Simulation summary

Compound, Symmetry, Case, Method, Remark, Energy of substitution [eV]
trigonal GdAl2Si2, #164, "Ca-on-Gd substitution (Ca(Gd)), 1 in every 6 substituted", DFT (PBEsol), -, 0.55
WMoS2Se2, Pmm2, "F substituting for S (next to 1 Mo and 2 W), 1 in 8", hybrid DFT (HSE06), doubtful: it includes the strain energy of another functional's geometry, -0.24
rhombohedral Sc2BiSe, #166, "Ta-on-Sc substitution (Ta(Sc)), 1 in every 14 substituted", DFT (PBEsol), -, 2.97
fergusonite LuNbO4, C2/c, "Na substituting for Nb, 1 in 4", DFT (r2SCAN), -, 12.38
monoclinic InGa7P5As3, #6, "C-on-P substitution (C(P)) (site 1 of 5), 1 in every 10 substituted", DFT (PBEsol), -, 2.88
1T-VSe2, -, "Sb-on-Se substitution (Sb(Se)), 1 in every 18 substituted", PET-OMat-S (machine-learned potential), doubtful: it includes the strain energy of another functional's geometry, 1.35
Sc2Ru4GaAl, P4/mmm, "Cd substituting for Ga, 1 in 4", PET-OMAD-S (machine-learned potential), -, 1.98
monoclinic Bi2Se3O10, #15, "Si-on-Se substitution (Si(Se)) (3-fold site), 1 in every 6 substituted", hybrid DFT (HSE06), -, -5.18
monoclinic Ta3WS7Se, #8, "N-on-S substitution (N(S)) (site 6 of 7), 1 in every 21 substituted", r2SCAN+rVV10, -, 1.40
triclinic Cd4Zn2STe5, #1, "Ga-on-Zn substitution (Ga(Zn)) (site 1 of 2), 1 in every 6 substituted", DFT (r2SCAN), -, 1.17
orthorhombic LiTaO3, #63, "Sn-on-Ta substitution (Sn(Ta)), 1 in every 6 substituted", DFT (PBEsol), doubtful, 6.95
TaNb2Fe8Al, P3m1, "Cu substituting for Fe (site 2 of 4), 1 in 24", r2SCAN+rVV10, -, 0.42
wurtzite GaN, -, "Sb-on-Ga substitution (Sb(Ga)), 1 in every 18 substituted", r2SCAN+rVV10, -, 4.94
triclinic In7PAsSb5, #1, "Se-on-Sb substitution (Se(Sb)) (site 4 of 5), 1 in every 10 substituted", AM05, doubtful: it includes the strain energy of another functional's geometry, -0.37
tetragonal TaNi14Ga, #123, "Pd-on-Ni substitution (Pd(Ni)) (site 1 of 5), 1 in every 28 substituted", PET-OMat-S (machine-learned potential), -, 0.10
tetragonal Pd12In3Sn, #123, "Pb-on-In substitution (Pb(In)) (site 1 of 2), 1 in every 6 substituted", DFT (r2SCAN), -, 0.64
BaAu2GeTe4, I222, "Si substituting for Ge, 1 in 4", GAM, doubtful: it includes the strain energy of another functional's geometry, 0.03
Y5ScSb6, C2/m, "Sn substituting for Sb (site 2 of 2), 1 in 18", BLYP, doubtful: it includes the strain energy of another functional's geometry, 1.39
Zr3Pd2Al, P4/mmm, "Y substituting for Zr (next to 4 Al, 4 Pd and 4 Zr), 1 in 12", rev-vdW-DF2, doubtful: it includes the strain energy of another functional's geometry, 0.23
hexagonal Pd2InSb, #187, "Si-on-Sb substitution (Si(Sb)), 1 in every 8 substituted", DFT-LDA, doubtful: it includes the strain energy of another functional's geometry, 0.29
C11b Cr2Al, #139, "vanadium-on-Al substitution, 1 in every 9 substituted", r2SCAN+rVV10, doubtful: it includes the strain energy of another functional's geometry, 0.21
TeSe2, -, "Ga-on-Te substitution (Ga(Te)) in a sheet, 1 in every 16 substituted", hybrid DFT (HSE06), -, -1.01
Ti3Nb3Ge4, C2, "Sn substituting for Ge (site 2 of 3), 1 in 12", DFT (r2SCAN), -, 1.55
tetragonal Y4ScAs5, #87, "Hf-on-Sc substitution (Hf(Sc)), 1 in every 4 substituted", hybrid DFT (HSE06), -, 0.64